Computed values

Ge3N4 (I-43d)
functional: PET-OMAD-S+D3(BJ) (machine-learned potential)
E$_{form}$: -0.24 eV per atom
experiment: Ge3N4 (phase not stated): formation enthalpy -68.2 kJ/mol, or -0.101 eV/atom (298 K)

rhombohedral CuZnAsBr (#160), nanosheet, 1L
functional: DFT-LDA
remark: doubtful: it includes the strain energy of another functional's geometry
E$_{form}$: -0.18 eV per atom

IrRh2Sn (I4/mmm)
functional: DFT (PBE)
remark: doubtful: it includes the strain energy of another functional's geometry
E$_{form}$: -0.07 eV per atom

monoclinic In$_{4}$Ga$_{2}$P$_{3}$As$_{3}$ (#8)
functional: DFT-LDA
E$_{form}$: -0.25 eV per atom

orthorhombic Sc$_{3}$Cd$_{2}$AgSn$_{3}$ (#38)
functional: SevenNet-0 (machine-learned potential)
E$_{form}$: -0.43 eV per atom

hexagonal ScY$_{2}$AlO$_{6}$ (#187)
functional: DFT (r2SCAN)
E$_{form}$: -3.69 eV per atom

monoclinic GaAl$_{5}$Sb$_{6}$ (#6)
functional: DFT (PBEsol)
E$_{form}$: -0.11 eV per atom

Sc3InAlN5 (Imm2)
functional: vdW-DF
remark: doubtful: it includes the strain energy of another functional's geometry
E$_{form}$: -1.46 eV per atom